DFT results

trisodium oxybromide antiperovskite by DFT-PBEsol → theoretical energy gap 1.9 eV
tetragonal zirconium niobium oxide (ZrNbO₄) (space group P-4m2, no. 115), Y substituting for Zr (YZr), 1 in every 4 substituted by DFT-r2SCAN → substitutional energy -1.5 eV
rhombohedral In₅P₃AsSb (space group R3m, no. 160) by DFT-PBE → elastic constant C44 22.91 GPa
monoclinic tungsten molybdenum oxide (WMoO₆) (space group Pm, no. 6) by rev-vdW-DF2 → E_form -2.1 eV/atom
rhombohedral MgSiN₂ (magnesium silicon nitride) (space group R3m, no. 160) by DFT-PBE → mean atomic volume 11 Å³ per atom
tetragonal hafnium zirconium titanium oxide (Hf₂ZrTiO₈) (space group I-42m, no. 121), La substituting for Zr (LaZr), 1 in every 4 substituted by DFT-PBE → substitutional energy 2.7 eV
FeSb2 (space group Pnnm), (001) surface, 6.2 Å film by DFT (LDA) (remark: doubtful) → specific surface energy 1.4 J/m^2
Zr2CuSe4 (space group I41/amd), neutral Zr vacancy, 28-atom cell, from the pure elements by DFT-PBE (remark: doubtful: it includes the strain energy of another functional's geometry) → energy of formation 3.0 eV
trigonal Mo₂SSe₂Te (space group P3m1, no. 156), neutral interstitial Te (Teᵢ), 24-site supercell by PBE+D3(BJ) → theoretical occupied-unoccupied gap 0.000 eV
tetragonal intermetallic AlIn₃ (space group I4/mmm, no. 139) by DFT-r2SCAN (remark: doubtful: the cell and its end members may not have kept one structure) → mixing enthalpy (reference states: In and Al, both in space group I4/mmm) 140.1 meV per atom
trigonal strontium manganese arsenide (SrMn₂As₂) (space group P-3m1, no. 164) by DFT-PBE (remark: not the ground state) → net magnetic moment μ 1.1 μB per atom
orthorhombic titanium niobium carbide (TiNb₂C₃) (space group Immm, no. 71) by DFT-PBEsol → mean density of states in a window of roughly ±0.4 eV centred on EF 0.324 states/eV per atom, ħω_p (directional average) 6.133 eV, bulk resistivity × MFP, directional mean 9.132 10⁻¹⁶ Ω m², energy relative to the composition-weighted average of TiC and NbC in their Fm-3m forms -30.53 meV per atom
orthorhombic Si₂CGe(110) surface (space group Pmc2₁, no. 26), t_film = 15.1 Å by PBE+D3 → E_vac − E_CBM 4.2 eV
tungsten molybdenum sulfide (W₂MoS₆), neutral vacancy on the S sublattice (VS) (next to 3 W) in a sheet, 27-site supercell by DFT-PBEsol → ionization potential (IP) 5.8 eV
orthorhombic scandium indium nitride (Sc₃InN₄) (space group Pmmm, no. 47), neutral vacancy on the Sc sublattice (VSc) (site 2 of 2), 32-site supercell by DFT-r2SCAN (remark: doubtful: the moment doesn't fit the electron count, so bands are partly filled on this k-mesh) → total magnetic moment per cell 2.184 μ_B, max. atomic spin moment ms 0.228 μ_B
hexagonal titanium niobium aluminum carbide (TiNbAlC) (space group P6₃mc, no. 186) by DFT-PBE → elastic constant C33 272.4 GPa, elastic constant C44 124.8 GPa, Poisson's ratio νH in the Hill approximation 0.208, polycrystalline longitudinal sound velocity 7.729 km/s, polycrystalline shear wave velocity 4.691 km/s, elastic-constant Debye temperature TD 636.2 K